tetragonal Ni8IrCoNb2 (space group P-4m2) by r2SCAN → spin polarisation near the Fermi level -23.77 %, largest spin moment on one atom 1.852 μB
trigonal VWTa2Te8 (space group P3m1), (0001) biaxial strain, ε = +1.6% by GAM → spin polarisation near the Fermi level 10.27 %, largest spin moment on one atom 1.357 μB
CsRbIrCl4Br2 (space group I-4m2), +2.4% biaxial strain in the (001) plane by GAM → spin polarisation near the Fermi level -90.66 %, largest spin moment on one atom 0.599 μB, energy relative to the unstrained cell 1.002 meV/atom, mean in-plane stress, positive in tension 0.328 GPa
rhombohedral CoTlF6 (space group R-3) by PBEsol → spin polarisation near the Fermi level -99.89 %, largest spin moment on one atom 3.083 μB
tetragonal CoIrLu2 (space group P4/mmm), at the lattice parameters of Sc2IrCo by PBEsol (remark: doubtful) → spin polarisation near the Fermi level 20.48 %, largest spin moment on one atom 0.329 μB
orthorhombic PbNi2Co2U (space group Imm2) by PBEsol → spin polarisation near the Fermi level -30.80 %, largest spin moment on one atom 0.879 μB
rhombohedral Cu3Ni5 (space group R-3m) by WC (remark: doubtful) → spin polarisation near the Fermi level -47.44 %
cubic Ni7Nb (space group Fm-3m) by PBEsol → spin polarisation near the Fermi level -26.79 %, largest spin moment on one atom 0.394 μB
cubic Zn3CoLa (space group Pm-3m), pressure: 10 GPa by mTASK (remark: doubtful) → spin polarisation near the Fermi level -11.58 %
tetragonal Fe5ZrSc4 (space group P4/mmm), pressure: 6 GPa by optB88-vdW (remark: doubtful) → spin polarisation near the Fermi level -49.92 %
orthorhombic CoTaSe5 (space group Cmcm), at the lattice parameters of TaCoTe5 by r2SCAN → spin polarisation near the Fermi level -45.28 %, largest spin moment on one atom 1.762 μB
PuPt2 (space group Fd-3m) by LDA → spin polarisation near the Fermi level 87.35 %, largest spin moment on one atom 4.889 μB
Sc3CoPt2 (space group P4/mmm), -0.75% biaxial strain in the (001) plane by OFR2 (remark: doubtful) → spin polarisation near the Fermi level 1.55 %, largest spin moment on one atom 1.065 μB
trigonal Al2Fe3Si (space group P-3m1) by r2SCAN (remark: doubtful: the cells may be in different spin or electronic states, so their differences needn't come from the stated change) → spin polarisation near the Fermi level -66.00 %, largest spin moment on one atom 0.735 μB, orbital moment of the most magnetic element 0.018 μB
ScCr2Si2 (space group I4/mmm), on the lattice of SmCr2Si2 by TASK (remark: doubtful) → spin polarisation near the Fermi level 9.72 %
trigonal Cu3Ag2Ru (space group P3m1) by r2SCAN (remark: doubtful) → spin polarisation near the Fermi level -9.25 %
tetragonal Ni4Sr2Si3 (space group I-4m2), at the lattice parameters of Sr2Pt4Si3 by r2SCAN → spin polarisation near the Fermi level -10.47 %, largest spin moment on one atom 0.524 μB
tetragonal PbCoSc2 (space group P4/mmm) by HISS → spin polarisation near the Fermi level -10.00 %
cubic FeMo3 (space group Pm-3n), at the lattice parameters of V3Fe by r2SCAN → spin polarisation near the Fermi level 14.17 %, shear modulus (Hill average) 181.3 GPa, Young's modulus (Hill average) 484.7 GPa, elastic constant C11 905.4 GPa, elastic constant C12 288.3 GPa, elastic constant C44 125.1 GPa
tetragonal Bi3CoRh4La2 (space group P-4m2) by PBEsol (remark: doubtful) → spin polarisation near the Fermi level -28.92 %
tetragonal Pt4TiEu3 (space group P4/mmm) by PBEsol → spin polarisation near the Fermi level 86.14 %, largest spin moment on one atom 6.687 μB
SnSiFe6Ge4 (space group P6/mmm) by r2SCAN → spin polarisation near the Fermi level -13.26 %, largest spin moment on one atom 2.174 μB
tetragonal Bi2Eu2Yb2O (space group I4/mmm), (001) biaxial strain, ε = +1.5% by PBEsol (remark: 4f moments left out) → spin polarisation near the Fermi level 98.03 %, largest spin moment on one atom 6.619 μB, energy relative to the unstrained cell 4.072 meV/atom, mean in-plane stress, positive in tension 1.780 GPa
monoclinic Co3Ru7Mo2 (space group Pm) by HSE06 (remark: doubtful: the cells may be in different spin or electronic states, so their differences needn't come from the stated change) → spin polarisation near the Fermi level -2.56 %, largest spin moment on one atom 2.104 μB
Cs2KTiF6 (space group Fm-3m), -0.75% biaxial strain in the (111) plane by PBEsol → spin polarisation near the Fermi level 100 %, largest spin moment on one atom 0.799 μB, mean in-plane stress, positive in tension -0.283 GPa
monoclinic Fe9Ge (space group C2/m), uniaxial strain ε = +1.6% along [001] by PBEsol → spin polarisation near the Fermi level -6.11 %, largest spin moment on one atom 2.416 μB, energy relative to the unstrained cell 2.908 meV/atom, uniaxial stress, positive in tension 4.910 GPa
trigonal NiCoCl6 (space group P-31m) by LDA → spin polarisation near the Fermi level 90.55 %, largest spin moment on one atom 0.704 μB
trigonal Ga2Co3Mn (space group P-3m1), uniaxial strain ∥ [1-100]: +2.4%, transverse dimensions constant by PBEsol (remark: doubtful) → spin polarisation near the Fermi level 36.15 %
BaFe2SnO6 (space group P4/mmm) by MS-PBEl → spin polarisation near the Fermi level 10.38 %, largest spin moment on one atom 3.203 μB
FePb4 (space group P4/mcc) by HSE06 → spin polarisation near the Fermi level -8.50 %, largest spin moment on one atom 3.131 μB
L21 AlCo2Mn, (110) biaxial strain, ε = +0.8% by PBEsol (remark: doubtful) → spin polarisation near the Fermi level 82.14 %
trigonal Rh2CaO6 (space group P-31m), at the lattice parameters of SrRh2O6 by TM → spin polarisation near the Fermi level -90.48 %, largest spin moment on one atom 0.940 μB